formula & space group & functional & remark & formation energy [eV atom⁻¹] \\
\hline
BaAuZnGe$_2$ & I4mm & DFT (PBEsol) & - & -0.5 \\
Al$_4$Sb$_3$As & P-43m & PET-OMat-S+D3(BJ) (machine-learned potential) & - & -0.1 \\
Zn$_2$PbSnS$_4$ & P2/m & DFT-LDA & doubtful: it includes the strain energy of another functional's geometry & -0.5 \\
AgTlGeSe4 & I-4 & r2SCAN meta-GGA & - & -0.3 \\
Ni$_6$Ga$_4$AlIn & I4/mmm & rMS-RPBEl & doubtful: it includes the strain energy of another functional's geometry & -0.4 \\
Ba$_2$CrVSO$_5$ & I4mm & HSE06 hybrid DFT & not the ground state & -2.3 \\
TiNi$_4$Pt & F-43m & SevenNet-l3i5 (machine-learned potential) & - & -0.4 \\
Mg3BeSeTe3 & Pmm2 & PET-OMAD-S (machine-learned potential) & - & -0.8 \\